DFT results

cubic NbC, P on the C site, 1/27 substitution by PBEsol (remark: doubtful) => substitution energy 1.28 eV
ordered Hf2.5Zr0.5C2N (P3m1, No. 156), S on the C site (site 1 of 4), 1/16 substitution by PBEsol => substitution energy 0.76 eV
LaNi4Cu (F-43m, No. 216), Cd on the Cu site, 1/4 substitution by rMS-RPBEl (remark: doubtful: it includes the strain energy of another functional's geometry) => substitution energy -0.61 eV
ordered inverse spinel Zn2TiO4, Co on the Zn site (6-fold site), 1/8 substitution by vdW-DF2 (remark: doubtful: it includes the strain energy of another functional's geometry) => substitution energy 1.18 eV
Sr6PtNi (P-31c, No. 163), Pd on the Pt site, 1/4 substitution by BEEF-vdW => substitution energy 0.70 eV
TaB2 (P-3m1), Cu substituting for Ta, 1 in 18 by HSE06 (remark: doubtful: it includes the strain energy of another functional's geometry) => substitution energy 2.00 eV
ilmenite-type CaSnO3, Y on the Ca site, 1/8 substitution by WC (remark: doubtful: it includes the strain energy of another functional's geometry) => substitution energy -0.36 eV
rutile SnO2 (P42/mnm), Pd substituting for Sn, 1 in 8 by PBEsol => substitution energy 4.29 eV